Calculated properties

ωB97X-D3(BJ) predicts that the pre-reaction complex of the gas-phase ligand exchange MoH₂Cl₂ + BH₃ → MoH₃Cl + BH₂Cl (triplet multiplicity) has a Mo-Cl distance (bond that the reaction breaks) of 2.24 Å, a Mo-Cl Mayer bond order (bond that the reaction breaks) of 1.10, a B-H distance (bond that the reaction breaks) of 1.28 Å, a B-H Mayer bond order (bond that the reaction breaks) of 0.65, a Mo-H distance (bond that the reaction forms) of 1.91 Å and a Mo-H Mayer bond order (bond that the reaction forms) of 0.30.